Computed values

compound, case, method, remark, orders of magnitude by which uptake on Ru(0001) is faster than on HfO2 at 150 °C, orders of magnitude by which uptake on Ru(0001) is faster than on HfO2 at 250 °C
bare Ru(0001) versus amorphous HfO2 with 6.7 OH per nm², "initial uptake of tetrakis(tert-butoxo)hafnium after the inhibitor butylphosphonic acid (100 Pa; a full layer wherever it stays), precursor at 10 Pa", transition-state theory on rev-vdW-DF2//r2SCAN+rVV10 (no better than guessing on published processes), "this method missed its lab check on sticking probabilities; first steps on ideal surfaces, not a film's selectivity; one patch of a glass that a learned potential made; this approach missed its lab check on selectivity; uptake on HfO2 is rough; uptake on Ru(0001) may be too low", -43.7, -35.0